DFT results

formula	space group	case	method	remark	result
tetragonal In2TiMoO6	P4/mmm	lattice parameters set to Li2TiMoO6 values	DFT-PBE	-	mean nearest-neighbour distance 2.064 angstrom; average of the 4 shortest interatomic distances from the In site 2.621 angstrom
Al2AsN	P4/mmm	-4.5% uniaxial strain along [100]	DFT (LDA)	without LO-TO splitting	highest-frequency Γ mode without LO–TO splitting 478 cm^-1